First-principles data

amorphous In-Ga-Zn oxide (In:Ga:Zn = 3:1:1), In atom (bonded to 5 O; 3.57 Å from the defect) at interstitial H (charge -1; as a hydroxyl; nearest metals In at 2.4 Å, In at 2.5 Å, In at 2.9 Å, Ga at 2.9 Å and Ga at 3.3 Å) | r2SCAN (remark: such values missed their lab check, which had only other elements; a learned potential made the glass; metals trap two of the electrons, and in HSE06 such forms are almost never as stable as charge +1) | quadrupole coupling constant C_Q of ¹¹⁵In: 148 MHz | ηQ: 0.57
amorphous In-Ga-Zn-O (In:Ga:Zn = 2:1:1), In atom (bonded to 5 O; 2.15 Å from the defect) at an O vacancy (charge +2; the missing O was bonded to 2 In, 1 Ga and 1 Zn; nearest metals In at 2.1 Å, Zn at 2.4 Å, Ga at 2.4 Å, In at 2.7 Å and In at 3.5 Å) | r2SCAN (remark: such values missed their lab check, which had only other elements; a learned potential made the glass; the structure isn't a minimum in HSE06) | quadrupole coupling constant C_Q of ¹¹⁵In: 135 MHz | ηQ: 0.71
InGaZnO4 in a low-density amorphous state at 4.75 g/cm³, In atom (with a share of the trapped electrons; neighbours O at 2.12, 2.18 and 2.18 Å; nearest metal Zn at 2.49 Å; 4.74 Å from the defect) at interstitial H (charge -1; as a hydroxyl; nearest metals Zn at 2.4 Å, In at 2.7 Å, In at 2.8 Å, Zn at 2.9 Å and In at 2.9 Å) | LAK on r2SCAN geometries (remark: such values missed their lab check, which had only other elements; a learned potential made the glass; metals trap two of the electrons, and in HSE06 such forms are almost never as stable as charge +1; includes a lasting rearrangement of the glass) | quadrupole coupling constant C_Q of ¹¹⁵In: -425 MHz | ηQ: 0.33
amorphous In-Ga-Zn-O (In:Ga:Zn = 3:1:2), In atom (bonded to 5 O at 2.09 to 2.24 Å), defect-free, quenched sample 2 | LAK on r2SCAN geometries (remark: such values missed their lab check, which had only other elements; a learned potential made the glass) | quadrupole coupling constant C_Q of ¹¹⁵In: 188 MHz
amorphous In-Ga-Zn-O (In:Ga:Zn = 2:2:1), In atom (bonded to 4 O at 1.99 to 2.12 Å), defect-free, quenched sample 8 | LAK on r2SCAN geometries (remark: such values missed their lab check, which had only other elements; a learned potential made the glass; the sign means little, as η is near 1) | quadrupole coupling constant C_Q of ¹¹⁵In: -337 MHz
amorphous indium zinc oxide with an atomic In:Zn ratio of 1:1, In atom (bonded to 5 O and 1 H; to 5 O without the defect; 1.88 Å from the defect) at interstitial H (charge -1; as H on metal; nearest metals Zn at 1.7 Å, In at 1.9 Å, Zn at 2.5 Å, Zn at 3.2 Å and In at 3.3 Å) | HSE06 on r2SCAN geometries (remark: such values missed their lab check, which had only other elements; a learned potential made the glass; usually not the lowest form at this charge) | quadrupole coupling constant C_Q of ¹¹⁵In: -237 MHz
amorphous In-Ga-Zn-O (In:Ga:Zn = 1:3:2), In atom (bonded to 5 O and 1 H; to 6 O without the defect; 2.00 Å from the defect) at an O vacancy holding two H (charge +2; as one H on metal and a hydroxyl; the missing O was bonded to 2 In and 1 Ga; nearest metals Ga at 1.9 Å, In at 2.1 Å, In at 2.2 Å, Ga at 3.2 Å and Ga at 3.2 Å) | HSE06 on r2SCAN geometries (remark: such values missed their lab check, which had only other elements; a learned potential made the glass; the sign means little, as η is near 1) | quadrupole coupling constant C_Q of ¹¹⁵In: -186 MHz
amorphous In-Ga-Zn-O (In:Ga:Zn = 5:1:6), In atom (bonded to 5 O and 1 H; to 5 O without the defect; 2.02 Å from the defect) at an O vacancy holding two H (charge 0; as two H on metals; the missing O was bonded to 3 In; nearest metals In at 2.0 Å, In at 2.4 Å, In at 2.5 Å, In at 2.6 Å and In at 3.1 Å) | LAK on r2SCAN geometries (remark: such values missed their lab check, which had only other elements; a learned potential made the glass; includes a lasting rearrangement of the glass) | quadrupole coupling constant C_Q of ¹¹⁵In: -108 MHz
amorphous In2O3, In atom (bonded to 7 O at 2.18 to 2.64 Å), defect-free, quenched sample 2 | LAK on r2SCAN geometries (remark: such values missed their lab check, which had only other elements; a learned potential made the glass) | quadrupole coupling constant C_Q of ¹¹⁵In: 123 MHz
amorphous In-Ga-Zn-O (In:Ga:Zn = 10:1:1), In atom (bonded to 5 O at 2.10 to 2.18 Å) (the 2nd highest in coupling of 3 such), defect-free, quenched sample 2 | r2SCAN (remark: such values missed their lab check, which had only other elements; a learned potential made the glass) | quadrupole coupling constant C_Q of ¹¹⁵In: 174 MHz | ηQ: 0.36
amorphous In-Ga-Zn oxide (In:Ga:Zn = 2:3:1), In atom (bonded to 6 O at 2.09 to 2.26 Å), defect-free, quenched sample 2 | LAK on r2SCAN geometries (remark: such values missed their lab check, which had only other elements; a learned potential made the glass) | quadrupole coupling constant C_Q of ¹¹⁵In: -51 MHz
amorphous indium zinc oxide with an atomic In:Zn ratio of 1:2, In atom (bonded to 6 O; 2.71 Å from the defect) at an O vacancy holding two H (charge +2; as one H on metal and a hydroxyl; the missing O was bonded to 2 In and 2 Zn; nearest metals Zn at 1.9 Å, In at 2.0 Å, In at 2.3 Å, Zn at 3.0 Å and Zn at 3.5 Å) | HSE06 on r2SCAN geometries (remark: such values missed their lab check, which had only other elements; a learned potential made the glass) | quadrupole coupling constant C_Q of ¹¹⁵In: 96 MHz
amorphous In-Ga oxide (In:Ga = 1:2), In atom (bonded to 5 O; 3.31 Å from the defect) at an O vacancy (charge 0; the missing O was bonded to 1 In and 2 Ga; nearest metals Ga at 1.6 Å, Ga at 1.7 Å, In at 2.2 Å, In at 3.3 Å and Ga at 3.5 Å) | HSE06 on r2SCAN geometries (remark: such values missed their lab check, which had only other elements; a learned potential made the glass) | quadrupole coupling constant C_Q of ¹¹⁵In: -191 MHz
amorphous In-Ga-Zn-O (In:Ga:Zn = 2:1:2), In atom (with a share of the trapped electrons; neighbours O at 2.15, 2.15, 2.17 and 2.20 Å; nearest metal Zn at 2.73 Å; 1.88 Å from the defect) at an O vacancy (charge 0; the missing O was bonded to 1 In, 1 Ga and 2 Zn; nearest metals Zn at 1.5 Å, Ga at 1.7 Å, In at 1.9 Å, Zn at 2.6 Å and Zn at 3.6 Å) | LAK on r2SCAN geometries (remark: such values missed their lab check, which had only other elements; a learned potential made the glass) | quadrupole coupling constant C_Q of ¹¹⁵In: -79 MHz | ηQ: 0.54
amorphous In-Ga oxide (In:Ga = 1:1), In atom (bonded to 6 O; to 5 O without the defect; 3.12 Å from the defect) at interstitial H (charge -1; as H on metal; nearest metals Ga at 1.8 Å, In at 2.0 Å, In at 2.7 Å, In at 3.1 Å and In at 3.4 Å) | HSE06 on r2SCAN geometries (remark: such values missed their lab check, which had only other elements; a learned potential made the glass; usually not the lowest form at this charge; includes a lasting rearrangement of the glass) | quadrupole coupling constant C_Q of ¹¹⁵In: -243 MHz
amorphous indium gallium oxide with an atomic In:Ga ratio of 2:1, In atom (bonded to 6 O at 2.10 to 2.47 Å), defect-free, quenched sample 1 | r2SCAN (remark: such values missed their lab check, which had only other elements; a learned potential made the glass) | quadrupole coupling constant C_Q of ¹¹⁵In: 205 MHz | ηQ: 0.73
amorphous In-Ga-Zn-O (In:Ga:Zn = 4:2:3), In atom (bonded to 5 O; to 6 O without the defect; 2.52 Å from the defect) at an O vacancy (charge +2; the missing O was bonded to 1 In, 1 Ga and 1 Zn; nearest metals Zn at 2.0 Å, Ga at 2.5 Å, In at 2.5 Å, Zn at 3.2 Å and Ga at 3.6 Å) | LAK on r2SCAN geometries (remark: such values missed their lab check, which had only other elements; a learned potential made the glass) | quadrupole coupling constant C_Q of ¹¹⁵In: 197 MHz
amorphous In-Ga-Zn-O (In:Ga:Zn = 3:2:1), In atom (bonded to 6 O; 3.27 Å from the defect) at interstitial H (charge -1; as H on metal; nearest metals Ga at 1.8 Å, In at 2.0 Å, Zn at 2.4 Å, In at 2.5 Å and Ga at 2.8 Å) | r2SCAN (remark: such values missed their lab check, which had only other elements; a learned potential made the glass; usually not the lowest form at this charge; includes a lasting rearrangement of the glass) | quadrupole coupling constant C_Q of ¹¹⁵In: 261 MHz | ηQ: 0.29
amorphous indium zinc oxide with an atomic In:Zn ratio of 5:1, In atom (bonded to 5 O; to 4 O without the defect; 3.90 Å from the defect) at an O vacancy holding one H (charge +1; as H on metal; the missing O was bonded to 4 In; nearest metals In at 2.0 Å, In at 2.2 Å, In at 2.8 Å, In at 3.0 Å and In at 3.6 Å) | HSE06 on r2SCAN geometries (remark: such values missed their lab check, which had only other elements; a learned potential made the glass) | quadrupole coupling constant C_Q of ¹¹⁵In: 124 MHz
amorphous In-Ga-Zn-O (In:Ga:Zn = 1:2:1), In atom (bonded to 6 O; 2.95 Å from the defect) at interstitial H (charge -1; as a hydroxyl; nearest metals Zn at 2.3 Å, Ga at 2.4 Å, Zn at 2.9 Å, In at 2.9 Å and Ga at 3.0 Å) | r2SCAN (remark: such values missed their lab check, which had only other elements; a learned potential made the glass; metals trap two of the electrons, and in HSE06 such forms are almost never as stable as charge +1; includes a lasting rearrangement of the glass) | quadrupole coupling constant C_Q of ¹¹⁵In: -165 MHz | ηQ: 0.81
amorphous indium gallium oxide with an atomic In:Ga ratio of 3:1, In atom (bonded to 6 O; 2.36 Å from the defect) at an O vacancy (charge +2; the missing O was bonded to 4 In and 1 Ga; nearest metals Ga at 2.2 Å, In at 2.2 Å, In at 2.4 Å, In at 2.5 Å and In at 2.6 Å) | r2SCAN (remark: such values missed their lab check, which had only other elements; a learned potential made the glass; includes a lasting rearrangement of the glass) | quadrupole coupling constant C_Q of ¹¹⁵In: 112 MHz | ηQ: 0.88
amorphous In-Ga-Zn oxide (In:Ga:Zn = 1:4:1), In atom (bonded to 6 O; 2.71 Å from the defect) at interstitial H (charge +1; as a hydroxyl; nearest metals Ga at 2.5 Å, In at 2.7 Å, Ga at 2.8 Å, In at 3.1 Å and Ga at 3.2 Å) | LAK on r2SCAN geometries (remark: such values missed their lab check, which had only other elements; a learned potential made the glass) | quadrupole coupling constant C_Q of ¹¹⁵In: 135 MHz